Relaxed structures from a DFT study of the step MoO2Cl2 → MoOCl2* + O* on bare Pt(111)

They can include metastable forms, forms that only their symmetry keeps from distorting, and reference structures, such as a clean host or a free molecule. Many lattices were held, and may come from another functional. Learned potentials proposed many of the starting structures, and made any amorphous part.

A slab (2 Cl, 1 Mo, 2 O and 64 Pt atoms), relaxed in r2SCAN+rVV10 with the first 32 atoms held:
69
Lattice="11.1024 0 0 -5.5512 9.615 0 0 0 20" pbc="T T F"
Pt 0 1.603 4.75
Pt 2.776 1.603 4.75
Pt 5.551 1.603 4.75
Pt 8.327 1.603 4.75
Pt -1.388 4.006 4.75
Pt 1.388 4.006 4.75
Pt 4.163 4.006 4.75
Pt 6.939 4.006 4.75
Pt -2.776 6.41 4.75
Pt 0 6.41 4.75
Pt 2.776 6.41 4.75
Pt 5.551 6.41 4.75
Pt -4.163 8.814 4.75
Pt -1.388 8.814 4.75
Pt 1.388 8.814 4.75
Pt 4.163 8.814 4.75
Pt 1.388 0.801 7.016
Pt 4.163 0.801 7.016
Pt 6.939 0.801 7.016
Pt 9.715 0.801 7.016
Pt 0 3.205 7.016
Pt 2.776 3.205 7.016
Pt 5.551 3.205 7.016
Pt 8.327 3.205 7.016
Pt -1.388 5.609 7.016
Pt 1.388 5.609 7.016
Pt 4.163 5.609 7.016
Pt 6.939 5.609 7.016
Pt -2.776 8.012 7.016
Pt 0 8.012 7.016
Pt 2.776 8.012 7.016
Pt 5.551 8.012 7.016
Pt 5.547 0.001 9.261
Pt 8.347 0.005 9.329
Pt 1.383 2.4 9.266
Pt 4.16 2.4 9.262
Pt 6.932 2.402 9.284
Pt 9.702 2.398 9.283
Pt -0.008 4.804 9.262
Pt 2.779 4.806 9.26
Pt 5.566 4.823 9.331
Pt 8.314 4.801 9.283
Pt -1.394 7.211 9.267
Pt 1.388 7.218 9.261
Pt 4.167 7.213 9.282
Pt 6.932 7.211 9.287
Pt -2.806 9.598 9.311
Pt 5.546 9.61 9.286
Pt 2.734 6.388 11.54
Pt -0.004 1.632 11.557
Pt 2.775 1.623 11.575
Pt 5.51 1.58 11.571
Pt -1.375 4.016 11.579
Pt 1.37 4.007 11.564
Pt 4.128 3.971 11.572
Pt 5.543 6.287 11.619
Pt -2.753 6.397 11.558
Pt -0.01 6.398 11.564
Pt -1.372 8.808 11.575
Pt 1.339 8.806 11.571
Pt -4.084 8.862 11.622
Pt 4.052 8.871 11.62
Pt 8.289 1.616 11.671
Pt 6.927 3.969 11.677
O 5.535 8.004 12.714
Mo 7.996 3.048 13.839
Cl -1.187 2.085 14.595
O 6.701 2.307 14.577
Cl -2.914 5.176 14.618

A slab (2 Cl, 1 Mo, 2 O and 64 Pt atoms), relaxed in rev-vdW-DF2 with the first 32 atoms held:
69
Lattice="11.1024 0 0 -5.5512 9.615 0 0 0 20" pbc="T T F"
Pt 0 1.603 4.75
Pt 2.776 1.603 4.75
Pt 5.551 1.603 4.75
Pt 8.327 1.603 4.75
Pt -1.388 4.006 4.75
Pt 1.388 4.006 4.75
Pt 4.163 4.006 4.75
Pt 6.939 4.006 4.75
Pt -2.776 6.41 4.75
Pt 0 6.41 4.75
Pt 2.776 6.41 4.75
Pt 5.551 6.41 4.75
Pt -4.163 8.814 4.75
Pt -1.388 8.814 4.75
Pt 1.388 8.814 4.75
Pt 4.163 8.814 4.75
Pt 1.388 0.801 7.016
Pt 4.163 0.801 7.016
Pt 6.939 0.801 7.016
Pt 9.715 0.801 7.016
Pt 0 3.205 7.016
Pt 2.776 3.205 7.016
Pt 5.551 3.205 7.016
Pt 8.327 3.205 7.016
Pt -1.388 5.609 7.016
Pt 1.388 5.609 7.016
Pt 4.163 5.609 7.016
Pt 6.939 5.609 7.016
Pt -2.776 8.012 7.016
Pt 0 8.012 7.016
Pt 2.776 8.012 7.016
Pt 5.551 8.012 7.016
Pt 5.548 0.002 9.283
Pt 8.347 0.003 9.348
Pt 1.387 2.402 9.288
Pt 4.163 2.401 9.284
Pt 6.935 2.402 9.302
Pt 9.705 2.4 9.299
Pt -0.004 4.805 9.282
Pt 2.781 4.805 9.282
Pt 5.564 4.824 9.349
Pt 8.318 4.802 9.298
Pt -1.391 7.211 9.288
Pt 1.388 7.217 9.282
Pt 4.166 7.213 9.297
Pt 6.935 7.21 9.302
Pt -2.803 9.599 9.332
Pt 5.548 9.613 9.301
Pt -0.004 1.633 11.594
Pt 2.777 1.62 11.611
Pt 5.518 1.585 11.604
Pt -1.376 4.016 11.611
Pt 1.373 4.007 11.601
Pt 4.135 3.976 11.609
Pt 5.544 6.305 11.648
Pt -2.752 6.395 11.594
Pt -0.008 6.4 11.601
Pt 2.735 6.389 11.574
Pt -1.373 8.808 11.611
Pt 1.346 8.808 11.608
Pt 4.068 8.864 11.649
Pt 8.295 1.615 11.698
Pt 6.931 3.976 11.7
Pt -4.093 8.856 11.652
O 5.537 8.006 12.795
Mo 8.04 3.061 13.88
Cl -1.127 2.106 14.618
O 6.743 2.315 14.64
Cl -2.894 5.209 14.625

A slab (2 Cl, 1 Mo, 2 O and 64 Pt atoms), relaxed in PBEsol with the first 32 atoms held:
69
Lattice="11.1024 0 0 -5.5512 9.615 0 0 0 20" pbc="T T F"
Pt 0 1.603 4.75
Pt 2.776 1.603 4.75
Pt 5.551 1.603 4.75
Pt 8.327 1.603 4.75
Pt -1.388 4.006 4.75
Pt 1.388 4.006 4.75
Pt 4.163 4.006 4.75
Pt 6.939 4.006 4.75
Pt -2.776 6.41 4.75
Pt 0 6.41 4.75
Pt 2.776 6.41 4.75
Pt 5.551 6.41 4.75
Pt -4.163 8.814 4.75
Pt -1.388 8.814 4.75
Pt 1.388 8.814 4.75
Pt 4.163 8.814 4.75
Pt 1.388 0.801 7.016
Pt 4.163 0.801 7.016
Pt 6.939 0.801 7.016
Pt 9.715 0.801 7.016
Pt 0 3.205 7.016
Pt 2.776 3.205 7.016
Pt 5.551 3.205 7.016
Pt 8.327 3.205 7.016
Pt -1.388 5.609 7.016
Pt 1.388 5.609 7.016
Pt 4.163 5.609 7.016
Pt 6.939 5.609 7.016
Pt -2.776 8.012 7.016
Pt 0 8.012 7.016
Pt 2.776 8.012 7.016
Pt 5.551 8.012 7.016
Pt 5.548 0.002 9.236
Pt 1.383 2.4 9.245
Pt 4.163 2.401 9.236
Pt -0.002 4.806 9.235
Pt 2.782 4.806 9.235
Pt -1.393 7.21 9.244
Pt 1.39 7.218 9.235
Pt 8.348 0.006 9.295
Pt 6.936 2.403 9.255
Pt 9.706 2.399 9.255
Pt 5.567 4.822 9.296
Pt 8.319 4.803 9.254
Pt 4.171 7.215 9.256
Pt 6.936 7.21 9.263
Pt -2.802 9.6 9.28
Pt 5.549 9.613 9.263
Pt -0.001 1.637 11.522
Pt 2.781 1.622 11.515
Pt 5.519 1.585 11.515
Pt -1.369 4.019 11.516
Pt 1.38 4.01 11.507
Pt 4.139 3.976 11.511
Pt -2.746 6.395 11.518
Pt -0.002 6.404 11.506
Pt 2.739 6.39 11.486
Pt -1.369 8.811 11.516
Pt 1.349 8.81 11.51
Pt 8.296 1.618 11.599
Pt 6.936 3.973 11.602
Pt 5.549 6.299 11.561
Pt -4.086 8.86 11.563
Pt 4.065 8.868 11.562
O 5.539 8.006 12.666
Mo 8.084 3.08 13.762
Cl -1.079 2.131 14.445
Cl -2.844 5.226 14.46
O 6.812 2.346 14.556
